According to PBEsol, rhombohedral niobium aluminum carbide (Nb5Al2C3) (space group R-3m) (+2.25% biaxial strain in the (0001) plane, other dimensions held) has an electronic density of states near the Fermi level (within about 0.2 eV) of 0.354 states/eV per atom and an average in-plane stress (tensile positive) of 9.729 GPa.